Computed values

## orthorhombic hydrogen fluoride (space group Cmc21, orthorhombic)
DFT-r2SCAN results
maximum thickness-extensional electromechanical coupling k_t²: 27.1 %
maximum longitudinal piezoelectric strain coefficient: 16.2 pC/N
e33,max: 0.99 C m⁻²
maximum effective transverse piezoelectric coefficient e31,f: 0.17 C m⁻²
g33,max: 280.5 mV m/N
(e31,f²/ε)_max: 1.1 GPa

## rhombohedral Ba4Ti3GeO12 (space group R3m, rhombohedral)
DFT-r2SCAN results
maximum thickness-extensional electromechanical coupling k_t²: 37.5 %
maximum longitudinal piezoelectric strain coefficient: 120.1 pC/N
e33,max: 8.56 C m⁻²
maximum effective transverse piezoelectric coefficient e31,f: 11.58 C m⁻²
g33,max: 65.8 mV m/N
(e31,f²/ε)_max: 81.3 GPa

## orthorhombic sodium tetrachloroberyllate (space group Pna21, orthorhombic)
DFT-r2SCAN results
maximum thickness-extensional electromechanical coupling k_t²: 17.9 %
e33,max: 0.66 C m⁻²
maximum effective transverse piezoelectric coefficient e31,f: 0.59 C m⁻²
(e31,f²/ε)_max: 3.2 GPa
maximum thickness-shear electromechanical coupling coefficient k²: 20.9 %

## rhombohedral lead hafnate (space group R3m, rhombohedral)
DFT-r2SCAN results
maximum thickness-extensional electromechanical coupling k_t²: 14.2 %
maximum longitudinal piezoelectric strain coefficient: 25.5 pC/N
e33,max: 3.71 C m⁻²
maximum effective transverse piezoelectric coefficient e31,f: 3.24 C m⁻²
g33,max: 53.8 mV m/N
(e31,f²/ε)_max: 24.3 GPa